Computed values

Pd2AgZn [P4/mmm], neutral Ag vacancy, 32-atom cell, from the pure elements / MS-B86bl (remark: doubtful: it includes the strain energy of another functional's geometry) / defect formation energy: 1.52 eV
Au7Cu2 [P-62m], neutral Au vacancy (11-fold site), 27-atom cell, Au-rich / r²SCAN / defect formation energy: 0.33 eV
RbGaPH [P3m1], neutral H vacancy, 36-atom cell, from the pure elements / PBEsol / defect formation energy: 0.89 eV
tetragonal Sc2Mn2CSi2 [I4/mmm], Sc_{i}^0 defect, relative to the pure elements, supercell of 35 atoms / HSE06 (remark: doubtful: it includes the strain energy of another functional's geometry) / defect formation energy: 4.18 eV
tetragonal TaWGe2Si2 [P4/mmm], Si_{Ge}^0 defect, relative to the pure elements, supercell of 24 atoms / r2SCAN+SOC (remark: doubtful: it includes the strain energy of another functional's geometry) / defect formation energy: -0.46 eV
YbRh2 [Fd-3m], neutral Rh vacancy, 24-atom cell, Yb-rich / SevenNet-l3i5 (machine-learned potential) / defect formation energy: 0.84 eV
triclinic ordered AlP0.5As0.5 [P1], V_{P}^0 defect (site 3 of 4), relative to the pure elements, supercell of 32 atoms / MACE-MPA-0 (machine-learned potential) / defect formation energy: 3.59 eV
trigonal ordered Sn0.6Ge0.4Se2 [P-3m1], Ge_{Se}^0 defect (site 5 of 5), relative to the pure elements, supercell of 45 atoms / OFR2 (remark: doubtful: it includes the strain energy of another functional's geometry) / defect formation energy: -0.50 eV
tetragonal La2Ag4ZnGa3 [P-4m2], Ga_{Ag}^0 defect (site 1 of 3), relative to the pure elements, supercell of 30 atoms / SevenNet-0 (machine-learned potential) / defect formation energy: -0.44 eV
orthorhombic ordered In0.5Ga0.5P0.5Sb0.5 [Pmm2], Sb_{Ga}^0 defect (next to 2 P and 2 Sb), relative to the pure elements, supercell of 32 atoms / r²SCAN / defect formation energy: 1.61 eV
half-Heusler HfRuSb, V_{Hf}^0 defect, relative to the pure elements, supercell of 24 atoms / PBEsol / defect formation energy: 2.91 eV
GaAl4B3P8 [Cm], neutral P vacancy (site 1 of 6), 32-atom cell, from the pure elements / LDA (remark: doubtful: it includes the strain energy of another functional's geometry) / defect formation energy: 2.35 eV
rhombohedral YTlSeTe [R3m], Se_{i}^0 defect, relative to the pure elements, supercell of 28 atoms / GAM (remark: doubtful: it includes the strain energy of another functional's geometry) / defect formation energy: 1.17 eV
monoclinic In5GaP3As3 [Pm], Ga_{i}^0 defect, relative to the pure elements, supercell of 24 atoms / HSE06 (remark: doubtful: it includes the strain energy of another functional's geometry) / defect formation energy: 2.82 eV
monoclinic ordered HfS1.5Se0.5 [Pm], Se_{i}^0 defect, relative to the pure elements, supercell of 24 atoms / WC (remark: doubtful: it includes the strain energy of another functional's geometry) / defect formation energy: 1.65 eV
Ga7P6Sb [R3m], neutral P vacancy (site 4 of 6), 42-atom cell, from the pure elements / LDA (remark: doubtful: it includes the strain energy of another functional's geometry) / defect formation energy: 3.63 eV
monoclinic ordered Mg2Sn0.5Si0.5O4 [C2/m], Si_{i}^0 defect, relative to the pure elements, supercell of 28 atoms / r²SCAN / defect formation energy: 4.58 eV
tetragonal MgYSn2 [I-42m], Mg_{i}^0 defect, relative to the pure elements, supercell of 32 atoms / PBEsol / defect formation energy: 1.16 eV
Ti4SiN2 [Cmcm], neutral Ti-on-Si antisite, 42-atom cell, from the pure elements / r²SCAN / defect formation energy: 3.16 eV
monoclinic InAl5N5P [Cm], H_{i}^0 defect, relative to the pure elements, supercell of 36 atoms / LDA (remark: doubtful: it includes the strain energy of another functional's geometry) / defect formation energy: 1.47 eV
monoclinic ZnInF5 [C2/c], V_{F}^0 defect (site 2 of 3), relative to the pure elements, supercell of 28 atoms / r2SCAN+D3(BJ) / defect formation energy: 5.45 eV
Zr5Pb3Sb [P63/mcm], neutral Zr-on-Pb antisite, 36-atom cell, from the pure elements / HSE06 (remark: doubtful: it includes the strain energy of another functional's geometry) / defect formation energy: 1.88 eV
MgIrP [Pnma], neutral H interstitial, 24-atom cell, from the pure elements / PET-OMat-S (machine-learned potential) / defect formation energy: 0.67 eV
tetragonal Sc4RuIr3 [I4/mmm], V_{Ru}^0 defect, relative to the pure elements, supercell of 32 atoms / PET-MAD-S 1.6 (machine-learned potential) / defect formation energy: 1.10 eV
cubic TaNi7 [Fm-3m], V_{Ni}^0 defect (next to 12 Ni), 32-atom supercell, Ta-rich conditions / PBEsol / defect formation energy: 1.75 eV
monoclinic YbCuAl2 [C2/m], Al_{Yb}^0 defect (20-fold site), relative to the pure elements, supercell of 36 atoms / HSE06 (remark: doubtful: it includes the strain energy of another functional's geometry) / defect formation energy: 1.99 eV
trigonal Ta4Nb2C3 [P31m], V_{Ta}^0 defect (site 1 of 2), relative to the pure elements, supercell of 27 atoms / r²SCAN / defect formation energy: 5.48 eV
tetragonal silver gallium telluride [P-4m2], V_{Ag}^0 defect, relative to the pure elements, supercell of 32 atoms / PET-OMat-S (machine-learned potential) / defect formation energy: 0.32 eV
rhombohedral Ba3ZnO4 [R-3c], V_{Ba}^0 defect, relative to the pure elements, supercell of 32 atoms / r²SCAN / defect formation energy: 7.17 eV
rhombohedral Pt3Ag3Te8 [R-3m], Pt_{i}^0 defect, relative to the pure elements, supercell of 28 atoms / optB88-vdW (remark: doubtful: it includes the strain energy of another functional's geometry) / defect formation energy: -0.18 eV
orthorhombic Cs2MgPb [Cmcm], V_{Cs}^0 defect, relative to the pure elements, supercell of 32 atoms / r2SCAN+rVV10 / defect formation energy: 1.37 eV
monoclinic ordered PbZr0.5Ti0.5O3 [Cm], V_{Pb}^0 defect (5-fold site), relative to the pure elements, supercell of 40 atoms / r²SCAN / defect formation energy: 4.59 eV